Relaxed structures from a DFT study of Al(N(CH3)2)2F adsorbed on Al-terminated D023-ZrAl3(110)

They can include metastable forms and reference structures, such as a clean host or a free molecule. Learned potentials proposed many of the starting structures, and made any amorphous part.

A slab (Al67C4FH12N2Zr18), relaxed in rev-vdW-DF2 with the first 48 atoms held:
104
Lattice="12.1265 0 0 -0.2084 12.1247 0 0 0 25" pbc="T T F"
Al 6.063 0 6
Al 0.993 1.01 6
Al 8.05 2.021 6
Al 2.979 3.031 6
Al 10.036 4.042 6
Al 4.966 5.052 6
Al -0.104 6.062 6
Al 6.952 7.073 6
Al 1.882 8.083 6
Al 8.938 9.094 6
Al 3.869 10.104 6
Al 10.925 11.114 6
Al 3.529 0.505 7.417
Zr 10.662 1.439 7.417
Zr 5.437 2.602 7.417
Al 0.444 3.537 7.417
Al 7.502 4.546 7.417
Zr 2.508 5.481 7.417
Zr 9.41 6.644 7.417
Al 4.416 7.579 7.417
Al 11.474 8.588 7.417
Zr 6.481 9.523 7.417
Zr 1.256 10.685 7.417
Al 8.389 11.62 7.417
Al 6.063 0 8.834
Al 0.993 1.01 8.834
Al 8.05 2.021 8.834
Al 2.979 3.031 8.834
Al 10.036 4.042 8.834
Al 4.966 5.052 8.834
Al -0.104 6.062 8.834
Al 6.952 7.073 8.834
Al 1.882 8.083 8.834
Al 8.938 9.094 8.834
Al 3.869 10.104 8.834
Al 10.925 11.114 8.834
Zr 3.451 0.581 10.25
Al 10.584 1.516 10.25
Al 5.515 2.525 10.25
Zr 0.522 3.46 10.25
Zr 7.423 4.623 10.25
Al 2.43 5.558 10.25
Al 9.488 6.567 10.25
Zr 4.495 7.502 10.25
Zr 11.396 8.665 10.25
Al 6.403 9.599 10.25
Al 1.334 10.608 10.25
Zr 8.467 11.543 10.25
Al 8.055 2.019 11.634
Al 10.034 4.042 11.574
Al -0.097 6.065 11.585
Al 1.881 8.074 11.584
Al 3.866 10.097 11.565
Al 5.856 12.122 11.582
Al 0.988 1.016 11.709
Al 2.958 3.011 11.727
Al 4.973 5.062 11.698
Al 6.943 7.063 11.711
Al 8.95 9.117 11.725
Al 10.898 11.106 11.73
Zr 5.454 2.586 13.009
Zr 9.43 6.652 13.038
Zr 6.463 9.526 13.044
Zr 1.25 10.663 13.04
Zr 10.646 1.466 13.074
Zr 2.524 5.456 13.085
Al 3.443 0.571 13.35
Al 7.487 4.594 13.29
Al 4.479 7.51 13.383
Al 11.402 8.659 13.425
Al 0.558 3.443 13.519
Al 8.385 11.635 13.454
Al 10.079 4.073 14.208
Al -0.093 6.062 14.237
Al 1.873 8.059 14.234
Al 3.835 10.051 14.195
Al 5.766 12.025 14.284
Al 8.05 2.138 14.447
Al 0.981 0.971 14.513
Al 5.014 5.063 14.467
Al 6.952 7.051 14.518
Al 8.931 9.126 14.545
Al 10.885 11.111 14.55
Al 3.079 3.008 14.759
Al 5.582 2.167 15.776
F 5.637 0.353 16.118
H 7.318 4.52 16.345
N 7.423 2.392 16.432
H 3.182 0.596 16.739
N 3.89 2.603 16.671
H 7.854 0.359 16.927
C 7.754 3.726 16.972
H 8.849 3.879 17.004
H 4.431 4.627 17.073
C 8.021 1.369 17.322
C 3.217 1.489 17.377
H 9.111 1.534 17.396
H 2.182 1.773 17.638
C 3.902 3.787 17.555
H 2.874 4.126 17.774
H 7.366 3.836 18.002
H 3.751 1.232 18.309
H 7.592 1.426 18.338
H 4.409 3.561 18.511

A slab (Al67C4FH12N2Zr18), relaxed in rev-vdW-DF2 with the first 48 atoms held:
104
Lattice="12.1265 0 0 -0.2084 12.1247 0 0 0 25" pbc="T T F"
Al 6.063 0 6
Al 0.993 1.01 6
Al 8.05 2.021 6
Al 2.979 3.031 6
Al 10.036 4.042 6
Al 4.966 5.052 6
Al -0.104 6.062 6
Al 6.952 7.073 6
Al 1.882 8.083 6
Al 8.938 9.094 6
Al 3.869 10.104 6
Al 10.925 11.114 6
Al 3.529 0.505 7.417
Zr 10.662 1.439 7.417
Zr 5.437 2.602 7.417
Al 0.444 3.537 7.417
Al 7.502 4.546 7.417
Zr 2.508 5.481 7.417
Zr 9.41 6.644 7.417
Al 4.416 7.579 7.417
Al 11.474 8.588 7.417
Zr 6.481 9.523 7.417
Zr 1.256 10.685 7.417
Al 8.389 11.62 7.417
Al 6.063 0 8.834
Al 0.993 1.01 8.834
Al 8.05 2.021 8.834
Al 2.979 3.031 8.834
Al 10.036 4.042 8.834
Al 4.966 5.052 8.834
Al -0.104 6.062 8.834
Al 6.952 7.073 8.834
Al 1.882 8.083 8.834
Al 8.938 9.094 8.834
Al 3.869 10.104 8.834
Al 10.925 11.114 8.834
Zr 3.451 0.581 10.25
Al 10.584 1.516 10.25
Al 5.515 2.525 10.25
Zr 0.522 3.46 10.25
Zr 7.423 4.623 10.25
Al 2.43 5.558 10.25
Al 9.488 6.567 10.25
Zr 4.495 7.502 10.25
Zr 11.396 8.665 10.25
Al 6.403 9.599 10.25
Al 1.334 10.608 10.25
Zr 8.467 11.543 10.25
Al 3.87 10.101 11.544
Al 6.064 0.003 11.582
Al 8.057 2.021 11.588
Al 10.034 4.03 11.586
Al -0.099 6.062 11.574
Al 1.887 8.083 11.645
Al 1.008 1.038 11.726
Al 2.977 3.041 11.707
Al 4.975 5.079 11.731
Al 6.928 7.052 11.724
Al 8.934 9.09 11.689
Al 10.912 11.107 11.699
Zr 5.464 2.606 13.037
Zr 9.412 6.612 13.033
Zr 6.454 9.532 13.039
Zr 1.266 10.69 13.014
Zr 10.685 1.421 13.099
Zr 2.486 5.504 13.073
Al 3.458 0.614 13.319
Al 11.421 8.627 13.327
Al 7.437 4.61 13.414
Al 4.425 7.553 13.443
Al 8.437 11.551 13.418
Al 0.537 3.436 13.509
Al 6.062 0.014 14.224
Al 8.063 2.02 14.241
Al 10.042 4.025 14.24
Al 12.008 6.036 14.206
Al 3.867 10.169 14.15
Al 3.022 3.055 14.507
Al 6.926 7.061 14.543
Al 1.824 8.109 14.465
Al 8.913 9.051 14.453
Al 10.859 11.085 14.545
Al 4.978 5.083 14.552
Al 1.079 0.955 14.723
Al 1.062 10.523 15.807
H 3.663 0.09 16.294
F 11.406 10.542 16.313
N 1.593 8.754 16.457
N 1.559 0.166 16.623
H 11.726 8.031 16.65
H 3.655 9.252 16.703
C 2.944 0.437 17.053
H 3.109 1.52 17.201
C 0.554 7.998 17.194
C 2.864 8.672 17.209
H 0.858 6.942 17.303
H 3.211 7.627 17.277
H 11.722 0.539 17.368
C 0.641 0.657 17.677
H 0.831 1.729 17.864
H 2.955 12.051 18.009
H 0.397 8.422 18.201
H 2.744 9.069 18.233
H 0.794 0.111 18.626

A slab (Al67C4FH12N2Zr18), relaxed in rev-vdW-DF2 with the first 48 atoms held:
104
Lattice="12.1265 0 0 -0.2084 12.1247 0 0 0 25" pbc="T T F"
Al 6.063 0 6
Al 0.993 1.01 6
Al 8.05 2.021 6
Al 2.979 3.031 6
Al 10.036 4.042 6
Al 4.966 5.052 6
Al -0.104 6.062 6
Al 6.952 7.073 6
Al 1.882 8.083 6
Al 8.938 9.094 6
Al 3.869 10.104 6
Al 10.925 11.114 6
Al 3.529 0.505 7.417
Zr 10.662 1.439 7.417
Zr 5.437 2.602 7.417
Al 0.444 3.537 7.417
Al 7.502 4.546 7.417
Zr 2.508 5.481 7.417
Zr 9.41 6.644 7.417
Al 4.416 7.579 7.417
Al 11.474 8.588 7.417
Zr 6.481 9.523 7.417
Zr 1.256 10.685 7.417
Al 8.389 11.62 7.417
Al 6.063 0 8.834
Al 0.993 1.01 8.834
Al 8.05 2.021 8.834
Al 2.979 3.031 8.834
Al 10.036 4.042 8.834
Al 4.966 5.052 8.834
Al -0.104 6.062 8.834
Al 6.952 7.073 8.834
Al 1.882 8.083 8.834
Al 8.938 9.094 8.834
Al 3.869 10.104 8.834
Al 10.925 11.114 8.834
Zr 3.451 0.581 10.25
Al 10.584 1.516 10.25
Al 5.515 2.525 10.25
Zr 0.522 3.46 10.25
Zr 7.423 4.623 10.25
Al 2.43 5.558 10.25
Al 9.488 6.567 10.25
Zr 4.495 7.502 10.25
Zr 11.396 8.665 10.25
Al 6.403 9.599 10.25
Al 1.334 10.608 10.25
Zr 8.467 11.543 10.25
Al 6.066 0.006 11.583
Al 8.047 2.018 11.586
Al 10.042 4.037 11.585
Al -0.103 6.067 11.551
Al 1.879 8.08 11.64
Al 3.865 10.105 11.556
Al 1.004 1.017 11.715
Al 2.971 3.025 11.699
Al 4.979 5.074 11.727
Al 6.957 7.077 11.685
Al 8.962 9.113 11.724
Al 10.915 11.093 11.725
Zr 10.644 1.433 13.043
Zr 9.428 6.628 13.042
Zr 6.479 9.545 13.035
Zr 1.272 10.674 13.049
Zr 5.431 2.611 13.061
Zr 2.489 5.482 13.072
Al 3.465 0.569 13.397
Al 0.49 3.444 13.359
Al 4.474 7.519 13.391
Al 11.455 8.615 13.411
Al 8.457 11.553 13.418
Al 7.416 4.625 13.465
Al 6.067 0.018 14.232
Al 8.042 2.022 14.238
Al 10.025 4.024 14.234
Al 12.012 5.996 14.174
Al 3.882 10.141 14.176
Al 6.981 7.113 14.45
Al 1.911 8.118 14.429
Al 0.992 1.006 14.526
Al 2.951 3.009 14.475
Al 8.967 9.101 14.545
Al 10.924 11.08 14.546
Al 4.95 5.028 14.695
Al 2.601 5.824 16.017
N 2.067 7.709 16.4
N 4.455 5.346 16.626
H 0.037 7.058 16.617
H 3.95 8.679 16.627
H 5.415 7.243 16.762
H 3.772 3.348 16.974
H 0.329 8.766 17.043
F 1.632 4.954 17.112
C 0.754 7.748 17.09
C 2.972 8.623 17.125
H 2.546 9.643 17.151
C 5.316 6.312 17.338
C 4.427 4.103 17.436
H 5.44 3.671 17.513
H 6.328 5.893 17.484
H 0.858 7.442 18.143
H 3.124 8.286 18.166
H 4.902 6.555 18.333
H 4.035 4.308 18.445
